Relaxed structures from a DFT study of SiHI2 adsorbed on Si-terminated IrSi(011) (axes b < a < c) precovered with 19.1 Ir per nm²

They can include metastable forms and reference structures, such as a clean host or a free molecule. Learned potentials proposed many of the starting structures, and made any amorphous part.

A slab (HI2Ir78Si49), relaxed in rev-vdW-DF2 with the first 48 atoms held:
130
Lattice="13.176 0 0 -5.5698 11.9409 0 0 0 27.5" pbc="T T F"
Si 6.923 2.416 6
Si -0.296 2.818 6
Si 2.237 5.401 6
Si 8.194 5.803 6
Si -2.449 8.386 6
Si 3.507 8.788 6
Si 6.04 11.371 6
Si -1.179 11.774 6
Ir 0.398 0.6 6.788
Ir 4.62 2.107 6.788
Ir 8.888 3.585 6.788
Ir -0.066 5.092 6.788
Ir 4.201 6.571 6.788
Ir 8.423 8.078 6.788
Ir -0.485 9.556 6.788
Ir 3.737 11.063 6.788
Ir 6.696 0.194 7.05
Ir 10.963 1.672 7.05
Ir 2.009 3.179 7.05
Ir 6.277 4.657 7.05
Ir -2.677 6.164 7.05
Ir 1.59 7.643 7.05
Ir 5.812 9.15 7.05
Ir -3.096 10.628 7.05
Si 2.703 0.961 7.837
Si 8.66 1.364 7.837
Si 11.193 3.947 7.837
Si 3.973 4.349 7.837
Si 6.506 6.932 7.837
Si -0.713 7.334 7.837
Si 1.82 9.917 7.837
Si 7.777 10.319 7.837
Si 12.434 0.724 8.916
Si 5.215 1.126 8.916
Si 7.747 3.709 8.916
Si 0.528 4.111 8.916
Si 3.061 6.694 8.916
Si 9.018 7.096 8.916
Si -1.625 9.68 8.916
Si 4.331 10.082 8.916
Ir 10.131 0.415 9.704
Ir 1.222 1.894 9.704
Ir 5.444 3.401 9.704
Ir 9.712 4.879 9.704
Ir 0.758 6.386 9.704
Ir 5.025 7.864 9.704
Ir -3.929 9.371 9.704
Ir 0.339 10.849 9.704
Ir 7.537 1.526 9.916
Ir 7.102 5.963 9.944
Ir -1.856 7.492 9.9
Ir -1.369 3.001 10.027
Ir 2.864 4.511 9.967
Ir 2.432 8.962 10.021
Ir -2.261 11.911 9.995
Ir 6.662 10.463 10.055
Si 3.527 2.274 10.713
Si -1.236 5.338 10.717
Si 2.599 11.275 10.695
Si 9.497 2.667 10.761
Si 4.841 5.646 10.774
Si 0.09 8.619 10.802
Si -4.479 11.552 10.816
Si 7.319 8.22 10.882
Si 8.563 5.079 11.723
Si 0.072 1.968 11.805
Si 6.059 2.513 11.81
Si 1.343 5.372 11.788
Si 3.948 7.974 11.824
Si -0.821 10.943 11.812
Si 5.119 11.302 11.827
Si -3.322 8.567 11.878
Ir 6.736 0.283 12.476
Ir 2.073 3.186 12.514
Ir 1.531 7.62 12.549
Ir 10.876 1.636 12.553
Ir 6.28 4.816 12.623
Ir -2.591 6.394 12.586
Ir 8.239 2.755 12.746
Ir -0.608 4.172 12.664
Ir 3.143 10.125 12.701
Ir 4.211 1.369 12.794
Ir 3.582 5.759 12.819
Ir 5.853 9.204 12.77
Ir 7.39 11.702 12.78
Ir -1.057 8.789 12.942
Ir -3.058 10.779 12.885
Ir 8.017 7.374 13.025
Si 8.847 0.551 13.65
Si -0.408 6.481 13.593
Si 1.979 1.033 13.745
Si 4.364 3.573 13.691
Si 1.111 9.634 13.92
Si 8.147 9.579 13.917
Si 10.658 3.613 13.969
Si 5.852 6.811 14.018
Ir 8.794 4.955 14.062
Ir -0.617 11.164 14.32
Ir -0.13 2.052 14.399
Ir 3.779 8.04 14.38
Ir 10.936 0.486 15.014
Ir 6.175 1.52 15.042
Ir 1.716 6.371 14.983
Ir 2.051 3.798 15.102
Ir -2.897 8.06 15.062
Ir 6.405 4.164 15.314
Ir -0.325 4.623 15.273
Ir 3.429 10.597 15.26
Ir 5.822 9.814 15.431
Ir 4.143 5.508 15.507
Ir 7.713 11.52 15.5
Ir -2.985 10.78 15.617
Ir -0.589 7.16 15.848
Ir 8.609 1.349 15.877
Ir 8.072 6.531 15.872
Ir 2.002 1.405 15.998
Ir 4.249 2.926 15.969
Ir 10.506 5.538 15.981
Ir 1.576 8.771 15.986
Ir 10.881 2.839 16.079
Ir 5.783 7.423 16.242
Ir 8.196 9.112 16.296
Ir 1.242 11.332 16.319
Ir 8.578 3.932 16.444
Ir -0.85 9.602 16.535
Ir 4.38 0.389 16.603
Si -1.628 9.546 18.621
I 9.133 8.623 18.833
I 3.728 0.17 19.201
H -1.029 9.008 19.883

A slab (HI2Ir78Si49), relaxed in rev-vdW-DF2 with the first 48 atoms held:
130
Lattice="13.176 0 0 -5.5698 11.9409 0 0 0 27.5" pbc="T T F"
Si 6.923 2.416 6
Si -0.296 2.818 6
Si 2.237 5.401 6
Si 8.194 5.803 6
Si -2.449 8.386 6
Si 3.507 8.788 6
Si 6.04 11.371 6
Si -1.179 11.774 6
Ir 0.398 0.6 6.788
Ir 4.62 2.107 6.788
Ir 8.888 3.585 6.788
Ir -0.066 5.092 6.788
Ir 4.201 6.571 6.788
Ir 8.423 8.078 6.788
Ir -0.485 9.556 6.788
Ir 3.737 11.063 6.788
Ir 6.696 0.194 7.05
Ir 10.963 1.672 7.05
Ir 2.009 3.179 7.05
Ir 6.277 4.657 7.05
Ir -2.677 6.164 7.05
Ir 1.59 7.643 7.05
Ir 5.812 9.15 7.05
Ir -3.096 10.628 7.05
Si 2.703 0.961 7.837
Si 8.66 1.364 7.837
Si 11.193 3.947 7.837
Si 3.973 4.349 7.837
Si 6.506 6.932 7.837
Si -0.713 7.334 7.837
Si 1.82 9.917 7.837
Si 7.777 10.319 7.837
Si 12.434 0.724 8.916
Si 5.215 1.126 8.916
Si 7.747 3.709 8.916
Si 0.528 4.111 8.916
Si 3.061 6.694 8.916
Si 9.018 7.096 8.916
Si -1.625 9.68 8.916
Si 4.331 10.082 8.916
Ir 10.131 0.415 9.704
Ir 1.222 1.894 9.704
Ir 5.444 3.401 9.704
Ir 9.712 4.879 9.704
Ir 0.758 6.386 9.704
Ir 5.025 7.864 9.704
Ir -3.929 9.371 9.704
Ir 0.339 10.849 9.704
Ir 7.532 1.539 9.915
Ir -1.845 7.496 9.911
Ir -2.277 11.922 9.928
Ir -1.362 3 10.045
Ir 2.863 4.492 10.03
Ir 7.105 5.948 9.956
Ir 2.43 8.976 10.023
Ir 6.665 10.461 9.975
Si -1.238 5.333 10.735
Si 2.572 11.314 10.713
Si 9.498 2.66 10.806
Si 4.875 5.611 10.807
Si 7.358 8.211 10.829
Si 0.118 8.634 10.765
Si -4.537 11.602 10.786
Si 3.525 2.243 10.855
Si -0.8 11.053 11.711
Si 0.135 1.975 11.842
Si 8.581 5.06 11.768
Si 1.333 5.346 11.821
Si 3.881 7.963 11.797
Si 5.139 11.349 11.808
Si 6.068 2.611 11.865
Si -3.311 8.553 11.853
Ir 5.837 9.147 12.533
Ir 6.782 0.402 12.571
Ir 10.913 1.656 12.611
Ir -2.603 6.351 12.586
Ir 1.51 7.618 12.555
Ir -3.057 10.868 12.636
Ir 2.07 3.233 12.721
Ir -0.629 4.15 12.684
Ir 3.171 10.147 12.656
Ir 8.262 2.83 12.838
Ir 6.322 4.903 12.785
Ir 3.59 5.766 12.817
Ir -1.114 8.768 12.772
Ir 7.376 11.693 12.821
Ir 4.258 1.444 12.991
Ir 8.075 7.465 13.007
Si -0.485 6.539 13.648
Si 8.882 0.584 13.676
Si 4.372 3.673 13.801
Si 5.827 7.022 13.84
Si 8.295 9.656 13.936
Si 10.598 3.64 14.004
Si 1.251 9.609 13.967
Si 2.15 0.941 14.052
Ir -0.607 10.992 14.061
Ir 8.783 5.084 14.177
Ir 0.061 2.024 14.402
Ir 3.738 8.054 14.374
Ir 11.022 0.435 15.013
Ir 1.649 6.436 14.998
Ir 6.053 9.827 15.117
Ir 6.695 2.089 15.225
Ir -0.285 4.61 15.227
Ir 3.529 10.587 15.218
Ir -2.898 8.061 15.266
Ir 2.13 3.835 15.386
Ir -3.075 10.749 15.364
Ir 6.427 4.914 15.524
Ir 3.953 5.643 15.64
Ir 4.478 0.701 15.897
Ir -0.606 7.168 15.94
Ir -5.443 11.709 15.856
Ir 8.837 1.16 16.035
Ir 1.141 11.371 15.99
Ir 11.012 2.784 16.081
Ir 4.581 3.219 16.069
Ir 10.602 5.365 16.077
Ir 5.877 7.479 16.093
Ir 1.572 8.79 16.065
Ir 8.305 6.539 16.221
Ir -0.924 9.684 16.253
Ir 2.047 1.507 16.35
Ir 8.551 3.72 16.383
Ir 8.162 9.066 16.497
H 8.518 7.817 17.626
Si 7.93 10.871 17.963
I 2.345 0.381 18.827
I 6.293 10.921 19.791

A slab (HI2Ir78Si49), relaxed in rev-vdW-DF2 with the first 48 atoms held:
130
Lattice="13.176 0 0 -5.5698 11.9409 0 0 0 27.5" pbc="T T F"
Si 6.923 2.416 6
Si -0.296 2.818 6
Si 2.237 5.401 6
Si 8.194 5.803 6
Si -2.449 8.386 6
Si 3.507 8.788 6
Si 6.04 11.371 6
Si -1.179 11.774 6
Ir 0.398 0.6 6.788
Ir 4.62 2.107 6.788
Ir 8.888 3.585 6.788
Ir -0.066 5.092 6.788
Ir 4.201 6.571 6.788
Ir 8.423 8.078 6.788
Ir -0.485 9.556 6.788
Ir 3.737 11.063 6.788
Ir 6.696 0.194 7.05
Ir 10.963 1.672 7.05
Ir 2.009 3.179 7.05
Ir 6.277 4.657 7.05
Ir -2.677 6.164 7.05
Ir 1.59 7.643 7.05
Ir 5.812 9.15 7.05
Ir -3.096 10.628 7.05
Si 2.703 0.961 7.837
Si 8.66 1.364 7.837
Si 11.193 3.947 7.837
Si 3.973 4.349 7.837
Si 6.506 6.932 7.837
Si -0.713 7.334 7.837
Si 1.82 9.917 7.837
Si 7.777 10.319 7.837
Si 12.434 0.724 8.916
Si 5.215 1.126 8.916
Si 7.747 3.709 8.916
Si 0.528 4.111 8.916
Si 3.061 6.694 8.916
Si 9.018 7.096 8.916
Si -1.625 9.68 8.916
Si 4.331 10.082 8.916
Ir 10.131 0.415 9.704
Ir 1.222 1.894 9.704
Ir 5.444 3.401 9.704
Ir 9.712 4.879 9.704
Ir 0.758 6.386 9.704
Ir 5.025 7.864 9.704
Ir -3.929 9.371 9.704
Ir 0.339 10.849 9.704
Ir 7.537 1.542 9.922
Ir -1.838 7.51 9.924
Ir 2.87 4.502 10.004
Ir 7.106 5.954 9.957
Ir 2.446 8.99 10.032
Ir 6.658 10.452 9.967
Ir -2.288 11.908 9.955
Ir -1.364 3.012 10.051
Si -1.231 5.347 10.739
Si 2.579 11.321 10.721
Si 3.536 2.244 10.807
Si 9.508 2.659 10.824
Si 4.86 5.634 10.807
Si 7.324 8.235 10.827
Si 0.126 8.643 10.781
Si -4.553 11.586 10.859
Si 0.128 2.027 11.824
Si 8.611 5.065 11.762
Si 1.361 5.398 11.818
Si 3.963 8.015 11.82
Si -0.79 11.054 11.752
Si 5.222 11.429 11.825
Si 6.093 2.598 11.862
Si -3.297 8.576 11.864
Ir 6.808 0.39 12.591
Ir 2.101 3.243 12.633
Ir -2.565 6.373 12.607
Ir 1.544 7.666 12.553
Ir 10.926 1.743 12.682
Ir -0.586 4.204 12.683
Ir 6.33 4.904 12.738
Ir 5.933 9.295 12.693
Ir 3.218 10.186 12.672
Ir 8.257 2.814 12.849
Ir -1.104 8.814 12.817
Ir -3.055 10.861 12.798
Ir 4.265 1.437 12.924
Ir 3.626 5.816 12.854
Ir 8.058 7.395 12.93
Ir 7.46 11.842 12.994
Si 8.96 0.601 13.625
Si 4.414 3.662 13.75
Si -0.442 6.619 13.681
Si 8.214 9.614 13.774
Si 2.054 1.067 13.883
Si 5.887 7.014 13.921
Si 1.256 9.647 13.943
Si 10.715 3.729 14.135
Ir 8.826 5.03 14.148
Ir -0.568 11.058 14.148
Ir 3.834 8.136 14.37
Ir -0.018 2.184 14.474
Ir 1.745 6.52 14.996
Ir 11.079 0.551 15.103
Ir 2.198 3.929 15.234
Ir -0.22 4.757 15.237
Ir -2.655 8.083 15.242
Ir 3.567 10.694 15.213
Ir 6.776 2.163 15.339
Ir 5.981 9.888 15.349
Ir 6.459 4.905 15.449
Ir -2.927 10.965 15.543
Ir 4.043 5.716 15.661
Ir -5.369 11.71 15.79
Ir 4.568 3.224 16.028
Ir 8.371 6.707 15.981
Ir -0.433 7.27 16.036
Ir 1.689 8.864 16.046
Ir 4.625 0.703 16.069
Ir 2.203 1.577 16.128
Ir -2.518 5.585 16.139
Ir 8.398 9.243 16.053
Ir 1.25 11.403 16.109
Ir 5.964 7.511 16.173
Ir 8.843 1.107 16.25
Ir 11.232 2.921 16.267
Ir -0.801 9.794 16.398
Ir 8.569 3.914 16.518
H -1.898 4.459 17.307
Si 9.72 2.311 18.014
I 8.023 3.827 19.231
I 11.168 1.319 19.742

A slab (HI2Ir78Si49), relaxed in rev-vdW-DF2 with the first 48 atoms held:
130
Lattice="13.176 0 0 -5.5698 11.9409 0 0 0 27.5" pbc="T T F"
Si 6.923 2.416 6
Si -0.296 2.818 6
Si 2.237 5.401 6
Si 8.194 5.803 6
Si -2.449 8.386 6
Si 3.507 8.788 6
Si 6.04 11.371 6
Si -1.179 11.774 6
Ir 0.398 0.6 6.788
Ir 4.62 2.107 6.788
Ir 8.888 3.585 6.788
Ir -0.066 5.092 6.788
Ir 4.201 6.571 6.788
Ir 8.423 8.078 6.788
Ir -0.485 9.556 6.788
Ir 3.737 11.063 6.788
Ir 6.696 0.194 7.05
Ir 10.963 1.672 7.05
Ir 2.009 3.179 7.05
Ir 6.277 4.657 7.05
Ir -2.677 6.164 7.05
Ir 1.59 7.643 7.05
Ir 5.812 9.15 7.05
Ir -3.096 10.628 7.05
Si 2.703 0.961 7.837
Si 8.66 1.364 7.837
Si 11.193 3.947 7.837
Si 3.973 4.349 7.837
Si 6.506 6.932 7.837
Si -0.713 7.334 7.837
Si 1.82 9.917 7.837
Si 7.777 10.319 7.837
Si 12.434 0.724 8.916
Si 5.215 1.126 8.916
Si 7.747 3.709 8.916
Si 0.528 4.111 8.916
Si 3.061 6.694 8.916
Si 9.018 7.096 8.916
Si -1.625 9.68 8.916
Si 4.331 10.082 8.916
Ir 10.131 0.415 9.704
Ir 1.222 1.894 9.704
Ir 5.444 3.401 9.704
Ir 9.712 4.879 9.704
Ir 0.758 6.386 9.704
Ir 5.025 7.864 9.704
Ir -3.929 9.371 9.704
Ir 0.339 10.849 9.704
Ir 7.529 1.526 9.905
Ir 7.102 5.952 9.935
Ir -1.849 7.495 9.909
Ir -1.369 3.003 10.015
Ir 2.863 4.505 9.994
Ir 2.431 8.957 10.027
Ir 6.663 10.468 10.042
Ir -2.255 11.932 9.975
Si -1.237 5.338 10.724
Si 2.588 11.28 10.696
Si 3.528 2.274 10.781
Si 9.483 2.674 10.754
Si 4.864 5.625 10.786
Si 7.322 8.22 10.829
Si 0.104 8.621 10.811
Si -4.494 11.585 10.789
Si 8.595 5.094 11.742
Si 0.083 1.976 11.798
Si 6.06 2.563 11.831
Si 1.338 5.351 11.804
Si 3.922 7.943 11.824
Si -0.801 10.979 11.795
Si 5.108 11.297 11.813
Si -3.296 8.54 11.871
Ir 6.751 0.339 12.487
Ir 10.868 1.634 12.509
Ir 2.049 3.172 12.579
Ir -2.567 6.37 12.607
Ir 1.526 7.598 12.585
Ir -0.621 4.156 12.662
Ir 6.334 4.852 12.665
Ir 5.85 9.186 12.732
Ir 3.151 10.117 12.685
Ir -3.084 10.813 12.729
Ir 8.265 2.786 12.77
Ir 3.594 5.718 12.809
Ir 7.355 11.699 12.766
Ir 4.234 1.384 12.879
Ir 8.031 7.367 12.925
Ir -1.081 8.806 12.893
Si 8.861 0.541 13.594
Si -0.434 6.517 13.683
Si 2.046 0.983 13.834
Si 8.166 9.586 13.758
Si 4.425 3.55 13.923
Si 10.603 3.607 13.93
Si 5.853 6.897 13.919
Si 1.202 9.564 13.997
Ir 8.773 4.988 14.127
Ir -0.063 2.013 14.349
Ir -0.527 11.082 14.279
Ir 3.762 8.021 14.39
Ir 10.953 0.459 14.957
Ir 6.134 1.605 15.029
Ir 1.761 6.335 15.012
Ir 2.206 3.782 15.21
Ir -0.243 4.561 15.211
Ir 6.458 4.207 15.318
Ir -2.727 7.984 15.265
Ir 3.391 10.62 15.252
Ir 5.782 9.761 15.387
Ir 4.196 5.504 15.502
Ir -3.025 10.703 15.485
Ir 7.68 11.499 15.503
Ir 8.64 1.343 15.792
Ir 10.929 2.784 16.018
Ir 8.274 6.497 16.015
Ir -0.484 7.076 15.998
Ir 8.233 9.06 16.02
Ir 2.006 1.383 16.091
Ir 10.624 5.402 16.094
Ir 1.61 8.731 16.07
Ir 5.922 7.342 16.165
Ir 4.314 0.324 16.376
Ir 4.26 2.897 16.41
Ir -0.876 9.591 16.403
Ir 1.178 11.333 16.405
Ir 8.633 3.867 16.625
Si 7.803 2.759 18.421
I 7.626 0.057 18.795
I 5.271 3.205 18.865
H 8.305 2.94 19.824

A slab (HI2Ir78Si49), relaxed in rev-vdW-DF2 with the first 48 atoms held:
130
Lattice="13.176 0 0 -5.5698 11.9409 0 0 0 27.5" pbc="T T F"
Si 6.923 2.416 6
Si -0.296 2.818 6
Si 2.237 5.401 6
Si 8.194 5.803 6
Si -2.449 8.386 6
Si 3.507 8.788 6
Si 6.04 11.371 6
Si -1.179 11.774 6
Ir 0.398 0.6 6.788
Ir 4.62 2.107 6.788
Ir 8.888 3.585 6.788
Ir -0.066 5.092 6.788
Ir 4.201 6.571 6.788
Ir 8.423 8.078 6.788
Ir -0.485 9.556 6.788
Ir 3.737 11.063 6.788
Ir 6.696 0.194 7.05
Ir 10.963 1.672 7.05
Ir 2.009 3.179 7.05
Ir 6.277 4.657 7.05
Ir -2.677 6.164 7.05
Ir 1.59 7.643 7.05
Ir 5.812 9.15 7.05
Ir -3.096 10.628 7.05
Si 2.703 0.961 7.837
Si 8.66 1.364 7.837
Si 11.193 3.947 7.837
Si 3.973 4.349 7.837
Si 6.506 6.932 7.837
Si -0.713 7.334 7.837
Si 1.82 9.917 7.837
Si 7.777 10.319 7.837
Si 12.434 0.724 8.916
Si 5.215 1.126 8.916
Si 7.747 3.709 8.916
Si 0.528 4.111 8.916
Si 3.061 6.694 8.916
Si 9.018 7.096 8.916
Si -1.625 9.68 8.916
Si 4.331 10.082 8.916
Ir 10.131 0.415 9.704
Ir 1.222 1.894 9.704
Ir 5.444 3.401 9.704
Ir 9.712 4.879 9.704
Ir 0.758 6.386 9.704
Ir 5.025 7.864 9.704
Ir -3.929 9.371 9.704
Ir 0.339 10.849 9.704
Ir 7.522 1.528 9.913
Ir -1.84 7.495 9.916
Ir -2.278 11.932 9.925
Ir -1.363 2.991 10.024
Ir 2.859 4.49 10.043
Ir 7.113 5.954 9.987
Ir 2.436 8.974 10.021
Ir 6.662 10.469 9.972
Si -1.207 5.305 10.708
Si 0.125 8.643 10.743
Si 2.568 11.312 10.718
Si 9.492 2.643 10.795
Si 4.883 5.602 10.801
Si 7.324 8.245 10.766
Si -4.54 11.616 10.775
Si 3.509 2.242 10.883
Si -0.792 11.106 11.715
Si 0.164 1.978 11.844
Si 8.556 4.986 11.779
Si 1.31 5.325 11.821
Si 3.882 7.95 11.8
Si -3.327 8.494 11.822
Si 5.167 11.333 11.798
Si 6.05 2.581 11.88
Ir -2.643 6.277 12.489
Ir 1.491 7.602 12.53
Ir 6.795 0.411 12.615
Ir 10.927 1.638 12.568
Ir 5.849 9.149 12.557
Ir -3.063 10.798 12.571
Ir -0.651 4.131 12.697
Ir -1.125 8.738 12.724
Ir 3.193 10.144 12.657
Ir 2.061 3.261 12.76
Ir 6.31 4.843 12.812
Ir 3.576 5.746 12.774
Ir 7.406 11.695 12.832
Ir 8.292 2.811 12.869
Ir 8.014 7.354 12.867
Ir 4.213 1.4 13.027
Si 8.976 0.53 13.628
Si -0.547 6.533 13.635
Si 4.345 3.648 13.801
Si 5.815 6.983 13.835
Si 10.537 3.597 13.947
Si 8.175 9.523 13.888
Si 1.266 9.59 13.94
Ir -0.611 10.913 14.058
Si 2.195 0.709 14.218
Ir 8.77 5.094 14.253
Ir 0.109 2.023 14.4
Ir 3.718 8.019 14.361
Ir 11.139 0.397 15.008
Ir 1.529 6.493 15.004
Ir -3.265 7.544 15.016
Ir 6.57 2.053 15.189
Ir -0.429 4.67 15.248
Ir 6.027 9.785 15.211
Ir -2.968 10.167 15.224
Ir 3.559 10.553 15.221
Ir 1.965 3.917 15.394
Ir 6.29 4.764 15.549
Ir 3.844 5.604 15.541
Ir -5.188 11.508 15.569
Ir 4.277 0.562 15.885
Ir 8.842 1.141 15.915
Ir -0.822 7.328 15.867
Ir 10.949 2.782 16.029
Ir 1.19 11.461 15.958
Ir 4.372 3.112 16.054
Ir 5.797 7.392 16.095
Ir 1.51 8.812 16.053
Ir 10.527 5.346 16.293
Ir 1.866 1.599 16.401
Ir 8.474 3.638 16.4
Ir 8.105 6.301 16.373
Ir 8.095 8.89 16.393
Ir -0.769 9.888 16.535
Si -1.919 10.254 18.439
I 2.852 0.84 18.756
I -4.063 8.878 18.861
H -1.321 10.175 19.813
